formula & symmetry & case & method & calculated band gap E$_{g}$ [eV] \\
\hline
PtRh$_{5}$TaTi & Pmm2, No. 25 & keeping the TiTaCo$_{5}$Pt lattice & PBEsol & 0.00 \\
N$_{12}$P$_{6}$SZn$_{4}$ & I$\bar{4}$3m, No. 217 & uniaxial strain ∥ [111]: -3% & r2SCAN & 4.85 \\
Co$_{2}$Nb$_{3}$Rh & Cm, No. 8 & under an applied pressure of 12 GPa & r2SCAN & 0.00 \\
In5GaN3As3 & P3m1 & at 5 GPa & SCAN & 0.00 \\
Ge$_{3}$N$_{4}$O$_{2}$Si & P1, No. 1 & - & GW (G0W0 from HSE06) & 6.07 \\
CoIr$_{2}$PdSi$_{2}$ & P3m1, No. 156 & keeping the Ir$_{2}$CoNiSi$_{2}$ lattice & HISS & 0.00 \\
CuLa$_{3}$Se$_{7}$Sn & P6$_{3}$, No. 173 & - & HSE06 & 2.27 \\
C$_{6}$Ta$_{5}$V & C2/m, No. 12 & keeping the VZr$_{5}$C$_{6}$ lattice & r2SCAN & 0.00 \\
MoSTe & P3m1, No. 156 & - & HSE06 & 0.00 \\
CaCoNiSi$_{2}$ & I$\bar{4}$m2, No. 119 & keeping the CaCoNiGe$_{2}$ lattice & PBEsol+DMFT & 0.00 \\
Co2Pt7 & P-31m & - & SCAN+rVV10 & 0.00 \\
AlBrI$_{2}$ & C2/m, No. 12 & - & HSE06+D3 & 4.35 \\
Nb$_{3}$Pd & Pm$\bar{3}$n, No. 223 & - & HSE06 & 0.00 \\
Ir$_{6}$TaTi & P$\bar{6}$m2, No. 187 & - & r2SCAN & 0.00 \\
BaCaInO$_{6}$Ru & F$\bar{4}$3m, No. 216 & keeping the BaCaRuAlO$_{6}$ lattice & HSE06 & 2.25 \\
AgAu$_{7}$CoSn$_{3}$ & Imm2, No. 44 & - & HSE06 & 0.00 \\